DFT results

| crystal | symmetry | theory | formation energy [eV/atom] | measured |
|---|---|---|---|---|
| K₆Bi₂O | Amm2, #38 | r²SCAN+rVV10 | -0.69 | - |
| BaTh2Sb2S | P4/nmm | r²SCAN+rVV10 | -1.52 | - |
| Y₆O₆(CN₂)₂Se | P3̄m1, #164 | DFT-r2SCAN | -2.66 | - |
| LiOsO₄ | Cmmm, #65 | DFT-r2SCAN | -1.28 | - |
| BaZrN₂ | P4/nmm, #129 | DFT-HSE06 | -1.38 | - |
| Ca₅CuO₆ | C2/m, #12 | r²SCAN+U+rVV10 | -2.82 | - |
| Ba₂CuUO₆ | I4/m, #87 | DFT-r2SCAN | -2.83 | - |
| ThCu₅ | F4̄3m, #216 | DFT-r2SCAN | -0.13 | - |
| Al₈Mo₁₁ReN₂₄ | Amm2, #38 | DFT-r2SCAN | -0.93 | - |
| Ba3GeO | Pbcm | r²SCAN+rVV10 | -1.56 | - |
| KBe₄P₃ | R3̄m, #166 | DFT-r2SCAN | -0.42 | - |
| V₅W₄S | Amm2, #38 | DFT-PBEsol | -0.26 | - |
| ordered Ge₀.₇₅Si₀.₂₅O₂ | P4̄2₁m, #113 | DFT-r2SCAN | -2.07 | - |
| LuPa3N4 | Cmmm | DFT-r2SCAN | -1.81 | - |
| LiSrAs | P63/mmc | r²SCAN+rVV10 | -1.22 | - |
| Ta₂ReP | I4̄2m, #121 | r²SCAN+rVV10 | -0.51 | - |
| TlScHf2N2 | P63/mmc | DFT (LDA) | -1.56 | - |
| HfPo₂ | P3̄m1, #164 | r²SCAN+D4 | -0.66 | - |
| ordered Hg₀.₅Zn₀.₅Br₂ | I4̄, #82 | r²SCAN+rVV10 | -0.75 | - |
| Hf6Hg4Bi2N3 | C2/m | DFT-r2SCAN | -0.77 | - |
| FrCsS | Pnma, #62 | rev-vdW-DF2 | -1.06 | - |
| gamma-MoC | P-6m2 | DFT (LDA) | -0.23 | formation enthalpy = -8.4 kJ/mol (simple hexagonal, 298 K) |
| NbVB₂ | Cmcm, #63 | DFT-r2SCAN | -0.86 | - |
| Ag2HfCl6 | P-31m | r²SCAN+rVV10 | -1.51 | - |